DFT results

At the DFT-PBEsol level, the band of the bend of OH bonded to Mo (one mode per cell) at the reacting site after the step O-MoCl4* + H2O + H2O → O-MoCl3(OH)* + HCl + H2O (earlier: MoCl5 binds at O-H and loses Cl as HCl) on α-cristobalite SiO2(101) with 4.9 single silanols per nm² (1.6 nm² cell) (remark: such values missed their lab check in r2SCAN+rVV10; the product may have lower forms) shows a harmonic frequency of 819 cm⁻¹.
At the B3LYP-D4/C-PCM level, the first transition state in the aqueous cleavage of the Ge-N bond of Ge(OH)3-NH2 (a cluster model of the oxidised surface of a nitride of Ge) by OH⁻ (3 further explicit waters, etchant at 1 mol/L, associative path; at this point: Ge-O forms and H transfer) shows a Ge-N bond distance (bond to the leaving group) of 1.851 angstrom, a modulus of the imaginary frequency ω_i of 185 cm⁻¹, a length of the forming Ge–O bond of 2.242 angstrom and a bond angle between the attacking and departing groups of 87 deg.
At the r²SCAN+rVV10//rev-vdW-DF2 level, the reaction TiCpCl* → TiCl* + (Cp)* on Si-terminated C49-TiSi2(021) (axes a < c < b) (remark: the same calculation in rev-vdW-DF2 missed its lab check; the surface itself rearranges; the barrier may be far too high, as the path may not begin at the reactant's lowest pose; DFT didn't follow the whole path) shows a barrier height from the adsorbed reactant to the transition state of 1.43 eV.
According to scalar-relativistic PBE0, an isolated system of one neutral boron atom and one neutral zinc atom (lowest-energy electronic solution found, head-on encounter, energy as E_CM) (remark: not checked against measurements) has a minimum internuclear distance at a collision energy of 1000 eV of 0.3271 angstrom and a minimum internuclear distance at a collision energy of 3000 eV of 0.2006 angstrom.
According to scalar-relativistic r²SCAN, an isolated system of one neutral antimony atom and one neutral rhenium atom (most stable electronic state found within the spin-unrestricted approach) has a total spin squared ⟨S²⟩ at an interatomic distance of 0.4 Å of 2.01, a total spin squared ⟨S²⟩ at an interatomic distance of 0.45 Å of 1.15, a total spin squared ⟨S²⟩ at an interatomic distance of 0.5 Å of 2.00, a total spin squared ⟨S²⟩ at an interatomic distance of 0.6 Å of 0.00, a total spin squared ⟨S²⟩ at an interatomic distance of 0.7 Å of 0.00 and a total spin squared ⟨S²⟩ at an interatomic distance of 0.8 Å of 0.00.
According to DFT (r2SCAN), polar orthorhombic (Pca21) Hf0.5Zr0.5O2 with Y on 18.8% of the cation sites and compensating vacancies on 4.69% of the O sites (stress-free, one quasi-random Hf13Zr13Y6O61 cell) (remark: not checked against measurements; the polar phase is strongly distorted; a more distorted form of the stress-free polar phase is lower) has a polycrystalline bulk modulus in the Hill approximation of 197 GPa and a shear modulus (Voigt–Reuss–Hill average) of 88 GPa.
At the DFT (r2SCAN) level, a Ga atom (bonded to 4 O; 2.62 Å from the defect) at interstitial H (charge -1; as a hydroxyl; nearest metals Ga at 2.3 Å, In at 2.4 Å, Ga at 2.4 Å, Ga at 2.6 Å and In at 3.0 Å) in amorphous InGaZnO4 (remark: such values missed their lab check; a learned potential made the glass; metals trap two of the electrons, and in HSE06 such forms are almost never as stable as charge +1; includes a lasting rearrangement of the glass) shows a ⁷¹Ga quadrupolar coupling constant C_Q of 22.7 MHz and an electric field gradient asymmetry parameter of 0.86.
According to B2GP-PLYP-D3(BJ)//ωB97X-D3(BJ), gaseous AlH (name: aluminium monohydride) (remark: not checked against measurements; more diffuse functions might bind the anion more) has an EA_ad of 0.12 eV and an anion vertical electron detachment energy (VEDE) of 0.11 eV.
According to PBE0-D3(BJ)//ωB97X-D3(BJ), e + NbOBr3 → O + NbBr3+ + 2e (dissociative ionization, gas phase) (remark: not checked against measurements) has a minimum energy thermochemically required for the reaction at 0 K of 15.02 eV.
According to r²SCAN+rVV10, a freestanding (011)-oriented Hf0.5Zr0.5O2 thin film 8 cation layers thick, cut from the ferroelectric orthorhombic Pca2_1 phase (spontaneous polarization along c, Hf/Zr/Hf/Zr plane sequence, 1 H2O/37 Å² adsorbed on each face, 1 H⁺/37 Å² shifted from the + face to the − face) (remark: not checked against measurements) has a deviation of the cation interplanar spacing d_1,2 from its bulk value (planes indexed from the surface with positive polarization charge) of -22.0 %, a deviation of the cation interplanar spacing d_2,3 from its bulk value (planes indexed from the surface with positive polarization charge) of 10.3 %, a deviation of the cation interplanar spacing d_3,4 from its bulk value (planes indexed from the surface with positive polarization charge) of -3.0 %, a deviation of the cation interplanar spacing d_4,5 from its bulk value (planes indexed from the surface with positive polarization charge) of 2.3 %, a deviation of the cation interplanar spacing d_5,6 from its bulk value (planes indexed from the surface with positive polarization charge) of -1.9 % and a deviation of the cation interplanar spacing d_6,7 from its bulk value (planes indexed from the surface with positive polarization charge) of 3.4 %.
At the spin-polarized r²SCAN+rVV10 on geometries relaxed without spin level, a short-circuited Pt(111)/wurtzite Al0.67Sc0.33N(0001)/Pt(111) capacitor (8 cation planes thick, ordered alloy with zigzag chains of the rarer cation, fcc Pt strained to fit the film, abrupt single-domain model, with Al in place of all the outermost cations at its top interface) (remark: not checked against measurements) shows an areal energy difference ΔE/A (polarised up minus polarised down) of 0.15 J/m^2.
According to DFT (r2SCAN), Ti on Si's site in GeSi3 in P-4m2 (an ordered alloy, on the 2g site with 2 Si + 2 Ge neighbours at a mean 2.38 Å) (remark: may be far off, from a poor partition) has a Bader charge of the Ti atom in charge state 0 of 1.31 e.
At the scalar-relativistic r²SCAN level, an isolated system of one neutral neon atom and one neutral ruthenium atom (lowest-energy electronic solution found, vs. two non-interacting atoms) (remark: not checked against measurements) shows a two-body interaction energy at 0.5 Å separation of 878.0 eV, a two-body interaction energy at 0.6 Å separation of 477.1 eV, a two-body interaction energy at 0.7 Å separation of 273.7 eV, a two-body interaction energy at 0.8 Å separation of 167.5 eV, a two-body interaction energy at 0.9 Å separation of 106.7 eV and a two-body interaction energy at 1 Å separation of 68.98 eV.
According to ωB97M-V//ωB97X-D3(BJ), Br atom elimination from PbBr2 upon gas-phase electron capture to leave the PbBr⁻ anion (remark: not checked against measurements) has a minimum energy thermochemically required for the reaction at 0 K of 1.53 eV.
At the RPBE//r²SCAN+rVV10 level, the reaction SiH3(g) + H* → SiH4(g) (abstraction by a radical) at a surface Ge atom on H-covered Ge(111) (1.25 nm² slab cell) (remark: not checked against measurements; other bonds change too) shows an adsorption energy of the reactant before it reacts (negative values mean binding) of -0.07 eV.
According to rev-vdW-DF2, the reaction AlCpCl* → Al(Cp)* + Cl* on Al/Ni-terminated NiAl(110) has a TS Al···Cl distance (bond cleavage) of 2.98 angstrom, a modulus of the imaginary harmonic frequency of the transition structure on a rigid slab of 40 cm⁻¹, a net Bader charge on the adsorbate in the activated complex of 0.06 e and a zero-point energy contribution to the forward activation barrier of 0.01 eV.